Compound & Space group & Theory & Magnetic moment [μB per atom] \\
\hline
Mo2AgNa3O8 & R-3m & r²SCAN & 0.00 \\
La7CsGe3Te5 & P2_1/m & r²SCAN & 0.00 \\